With HSE06, we obtain for the (010) face of Ta4CN [No. 12] (9.3 Å slab) (remark: doubtful: it includes the strain energy of another functional's geometry) an E_surf of 3.45 J/m^2.
With HSE06, we obtain for the (110) face of V3Ir [No. 225] (8.4 Å slab) (remark: doubtful: it includes the strain energy of another functional's geometry) an E_surf of 3.18 J/m^2.
With HSE06, we obtain for the (10-10) face of Mg3RuRh2Sn3 [No. 189] (19.5 Å slab) (remark: doubtful: it includes the strain energy of another functional's geometry) an E_surf of 1.33 J/m^2.
With PBEsol, we obtain for the (11-20) surface of 1T-PdSe2 [P-3m1] (7.5 Å film) an E_surf of 0.90 J/m^2.
With EAM (force field), we obtain for the (110) face of Ag4Cu [No. 47] (9.1 Å slab) an E_surf of 0.87 J/m^2.
Calculations on the (100) surface of D023 ZrAl3 [I4/mmm] (8.0 Å film) with EAM (force field) yield an E_surf of 1.02 J/m^2.
With r2SCAN, we obtain for the (11-20) face of CoAg2Cu [No. 160] (4.1 Å slab) an E_surf of 1.28 J/m^2.
Calculations on the (001) face of W2Cr [No. 63] (8.7 Å slab) with MS-PBEl (remark: doubtful: it includes the strain energy of another functional's geometry) yield an E_surf of 3.47 J/m^2.
Calculations on the (100) face of Cs2PtH4 [No. 136] (15.2 Å slab) with TPSS (remark: doubtful: it includes the strain energy of another functional's geometry) yield an E_surf of 0.15 J/m^2.
Calculations on the (101) face of Fe2IrAl3 [No. 123] (11.0 Å slab) with PET-OMat-S (machine-learned potential) yield an E_surf of 2.23 J/m^2.
Calculations on the (110) face of ZrSnS4 [No. 74] (5.1 Å slab) with r2SCAN yield an E_surf of 0.40 J/m^2.
Calculations on the (010) face of BiAsS3 [No. 62] (7.5 Å slab) with r2SCAN (remark: doubtful: it includes the strain energy of another functional's geometry) yield an E_surf of 0.24 J/m^2.
Calculations on the (001) face of HfW2TiO8 [No. 71] (10.3 Å slab) with BEEF-vdW (remark: doubtful: it includes the strain energy of another functional's geometry) yield an E_surf of 1.09 J/m^2.
Calculations on the (11-20) face of CaYSeS [No. 160] (7.9 Å slab) with r2SCAN yield an E_surf of 1.05 J/m^2.
Calculations on the (100) face of Ta2NbW2Mo4 [No. 12] (19.3 Å slab) with r2SCAN yield an E_surf of 3.44 J/m^2.
With GAM, we obtain for the (001) face of VNbO4 [No. 12] (18.7 Å slab) (remark: doubtful: it includes the strain energy of another functional's geometry) an E_surf of 0.41 J/m^2.
With HSE06, we obtain for the (010) surface of CaNi2In2 [C2/m] (9.9 Å film) (remark: doubtful: it includes the strain energy of another functional's geometry) an E_surf of 1.01 J/m^2.
With r2SCAN, we obtain for the (010) face of Sc5Sb4Se [No. 71] (8.6 Å slab) an E_surf of 0.57 J/m^2.
With LDA, we obtain for the (100) face of BaRhGe3 [No. 107] (4.5 Å slab) (remark: doubtful: it includes the strain energy of another functional's geometry) an E_surf of 1.09 J/m^2.
Calculations on the (11-20) surface of Pt2CuIn4 [R-3m] (8.6 Å film) with r2SCAN+SOC (remark: doubtful: it includes the strain energy of another functional's geometry) yield an E_surf of 0.95 J/m^2.
Calculations on the (101) face of tristrontium aluminate (Sr3Al2O6) [No. 139] (11.0 Å slab) with rigid-ion Morse (force field) yield an E_surf of 1.00 J/m^2.
With vdW-DF3-opt1, we obtain for the (100) face of Cd2HgS2Te [No. 119] (4.3 Å slab) (remark: doubtful: it includes the strain energy of another functional's geometry) an E_surf of 0.33 J/m^2.
With PBEsol, we obtain for the (110) face of Pb2Sn2S3Se [No. 99] (14.7 Å slab) an E_surf of 0.25 J/m^2.
Calculations on the (11-20) face of Ta2RuCoSi2 [No. 166] (3.9 Å slab) with r2SCAN yield an E_surf of 2.03 J/m^2.